First-principles data

At the r²SCAN on HSE06 geometries level, N on O's site next to interstitial H in monoclinic ZrO2 (P21/c) (charge -1, spin 1/2, on the O site with 3 Zr at a mean 2.09 Å, about C1 symmetry, nucleus: Zr with 7 O at 2.09 to 2.27 Å, 3.3 Å from the atom with the most spin) (remark: hardly checked against measurements for such a metal; this charge is never the stable one; much of the isotropic part may be the PAW potential's error; the isotropic part is numerically unsure by about 3 MHz; the orbital term is left out, and may be large; the isotropic part lacks core polarization; in a test radical the isotropic part was over 25% off the all-electron value) shows an isotropic ⁹¹Zr hyperfine coupling a of 27.5 MHz.
According to r²SCAN on HSE06 geometries, N on O's site in HfZrO4 (Pc) (polar orthorhombic phase, Hf and Zr in alternate (001) planes, charge +2, spin 1/2, on the O site with 2 Hf and 1 Zr at a mean 2.11 Å, about C1 symmetry, nucleus: Zr with 7 O at 2.02 to 2.45 Å, 3.25 Å from the atom with the most spin) (remark: the isotropic part is numerically unsure by about 3 MHz; the isotropic part lacks core polarization; in a test radical the isotropic part was over 25% off the all-electron value) has an isotropic ⁹¹Zr hyperfine coupling a of -13.2 MHz.